Calculated properties

PBEsol predicts that gallium at the silicon position in LaIrSiN in P4/nmm, tetragonal (substitution level 1/8) has a density of states within about 0.4 eV of the Fermi energy of 0.352 states/eV per atom.
PBEsol+DMFT predicts that the (100) face of Ta4Mo3 in C2/m, monoclinic (d_slab = 5.1 Å) has a largest lasting magnetic moment of any d shell in the paramagnetic regime of 0.099 μB, a largest unscreened (instantaneous) d-shell local moment of 1.747 μB and a QP mass enhancement of 1.045.
MACE-MPA-0 (machine-learned potential) predicts that the (100) surface of AuAsTe in C2/m (17.7 Å film) has a surface energy σ of 0.12 J m-2.
HSE12 gives the (010) face of ordered Sn0.25Si0.25Ge0.5 in Imm2, orthorhombic (H-terminated 13.6 Å slab) a calculated lowest direct band-gap energy E_dir of 0.746 eV.
HSE06 predicts that the (001) face of Ti5Ru6Sb in Immm, orthorhombic (d_slab = 19.6 Å) (remark: doubtful: it includes the strain energy of another functional's geometry) has a surface energy σ of 3.05 J m-2.
r2SCAN gives a neutral yttrium vacancy (next to 4 As and 2 Sb) in ordered YAs0.75Sb0.25 in Cmmm, orthorhombic (32-atom supercell, referenced to the pure elements) a defect formation enthalpy ΔHf of 6.08 eV.
PBEsol+DMFT gives L10 FePt in P4/mmm a largest lasting magnetic moment of any d shell in the paramagnetic regime of 2.660 μB and a largest unscreened (instantaneous) d-shell local moment of 2.866 μB.
PBEsol predicts that a neutral O vacancy (next to 1 Hf and 2 Ti) in HfTi2SiO8 in Cmm2 (48-atom cell) (remark: doubtful: the moment doesn't fit the electron count, so bands are partly filled on this k-mesh) has a net μ_spin per cell of 1.778 μB and a largest atomic spin magnetic moment of 0.454 μB.
PBEsol gives a neutral carbon vacancy (next to 6 Ti) in Ti3CrC4 in R-3m, rhombohedral (supercell size: 32 atoms) a density of states within about 0.4 eV of the Fermi energy of 0.414 states/eV per atom, a spin polarization around the Fermi energy of 11.48 %, a net μ_spin per cell of 0.835 μB and a largest atomic spin magnetic moment of 0.677 μB.
r2SCAN predicts that cadmium at the gold position in Sr2AuGa4Ge3 in P-4m2, tetragonal (substitution level 1/4) has a density of states within about 0.4 eV of the Fermi energy of 0.288 states/eV per atom.
EAM (force field) gives Fe4CoAl in P4/mmm (remark: doubtful: it relaxed to a cell whose proportions differ from the given one's by over 8%) a GH of 66.90 GPa, a VRH-averaged elastic modulus E of 175.5 GPa, a C11 of 216.0 GPa, a C12 of 139.6 GPa, a C13 of 129.8 GPa and a C33 of 177.3 GPa.
MS-B86bl predicts that Sr2TaNbN2O4 in I4, tetragonal has a formation energy referenced to the I4cm phases of SrNbNO2 and SrTaNO2 of 1.312 meV per atom.
HSE06 gives NiPdSi in P-62m a calculated energy gap of 0.00 eV.
r2SCAN predicts that the (100) face of LaIr2In2 in I4/mmm, tetragonal (d_slab = 4.3 Å) has a surface energy σ of 1.06 J m-2.
PBEsol predicts that a neutral indium vacancy (site 2 of 2) in AgCuIn4 in Fmmm, orthorhombic (24-atom supercell, referenced to the pure elements) has a defect formation enthalpy ΔHf of 0.92 eV.
HISS predicts that MnZn3Te4 in P-42m, tetragonal has a calculated largest eigenvalue gap in the neighborhood of the Fermi level of 2.642 eV, a calculated HOMO-LUMO gap of 2.642 eV and a largest atomic spin magnetic moment of 4.659 μB.
HISS gives europium at the barium position in SrSi2-type barium disilicide (substitution level 1/8) a calculated largest eigenvalue gap in the neighborhood of the Fermi level of 0.528 eV, a calculated HOMO-LUMO gap of 0.528 eV, a net μ_spin per cell of 7 μB and a largest atomic spin magnetic moment of 7.003 μB. Experiment gives undoped BaSi2 (orthorhombic) a band gap of 1.3 eV (polycrystal, resistivity vs temperature).
PBEsol gives a neutral Ba vacancy in BaCeI4 in C2/c (24-atom cell) a mean radial shift ⟨Δr⟩ of the defect's first neighbours (negative if inward) of 0.032 angstrom and a displacement d_max of the most displaced host atom of 0.136 angstrom.
PBEsol+U+SOC predicts that the (10-10) surface of Li3PrSb2 in P-3m1 (3.9 Å film) has a net magnetization of 0.34 Bohr magnetons per atom.
r2SCAN predicts that KMg3ZnBi3 in R3m, rhombohedral has a volume per atom of 31.2 Å^3/atom.
r2SCAN+rVV10 predicts that a neutral cobalt vacancy in Sc2IrCo in Fm-3m, cubic (32-atom supercell, referenced to the pure elements) has a defect formation enthalpy ΔHf of 0.90 eV.
PET-OMat-S (machine-learned potential) gives Hf3Zr3FeSn2 in P-62m, hexagonal a GH of 56.57 GPa, a VRH-averaged elastic modulus E of 144.6 GPa, a C11 of 183.6 GPa, a C12 of 71.73 GPa, a C13 of 82.45 GPa and a C33 of 142.6 GPa.
r2SCAN predicts that Sc5Ag4Al in P4/mmm, tetragonal has a lattice parameter a of 3.408 angstrom, a unit cell dimension c of 17.08 angstrom, a ρ of 5.718 g cm⁻³, a nearest-neighbor distance averaged over all atoms of 2.941 angstrom and a shortest interatomic contact of 2.925 angstrom.
r2SCAN gives Zn substituting for V in L10 VIr in P4/mmm (1 in 16) a lattice parameter a of 2.746 angstrom, a unit cell dimension c of 3.620 angstrom, a mean dopant-site bond length (CN = 12) of 2.704 angstrom and a change in cell volume per atom of -0.007 %.
PBEsol+DMFT gives sulfur at the oxygen position (2-fold site) in nickel pyrovanadate in C2/m, monoclinic (substitution level 1/21) a largest lasting magnetic moment of any d shell in the paramagnetic regime of 1.871 μB and a largest unscreened (instantaneous) d-shell local moment of 1.913 μB.
LDA predicts that IrTe5 in C2/m (remark: doubtful: it includes the strain energy of another functional's geometry) has a formation energy of -0.04 eV per atom.
PBEsol predicts that La6AlBi in P4/mmm has a density of states within about 0.4 eV of the Fermi energy of 1.196 states/eV per atom.
PBEsol gives a film with its surfaces parallel to the (100) planes of LaIrGeN (~10 Å thick, indexed on the ordered crystal's axes) a vacuum work function of 3.42 eV.
r2SCAN gives Pd8Zn3P2 in Cmmm, orthorhombic a lattice parameter a of 7.668 angstrom, a b of 12.78 angstrom, a unit cell dimension c of 4.057 angstrom, a ρ of 9.271 g cm⁻³, a nearest-neighbor distance averaged over all atoms of 2.455 angstrom and a shortest interatomic contact of 2.374 angstrom.
HSE06 gives cesium at the potassium position (next to 7 K and 4 P) in K5AuP2 in P63/mmc, hexagonal (substitution level 1/30) a calculated largest eigenvalue gap in the neighborhood of the Fermi level of 1.081 eV and a calculated HOMO-LUMO gap of 1.081 eV.
HSE06 gives Cs3Li3Fe3AsS5 in P1 (middle pair) a calculated HOMO-LUMO gap of 0.990 eV, a net μ_spin per cell of 26 μB and a largest atomic spin magnetic moment of 3.642 μB.
PET-OMAD-S (machine-learned potential) predicts that MgSbAs in Cmc21, orthorhombic has a GH of 23.53 GPa, a VRH-averaged elastic modulus E of 60.51 GPa, a max. Γ phonon freq. (computed cell) of 275.9 cm⁻¹, a formation energy referenced to the Cmce phases of MgSb2 and MgAs2 of 11.29 meV per atom, a Hill-averaged Poisson ratio of 0.286 and a polycrystalline longitudinal sound velocity of 3.963 km/s.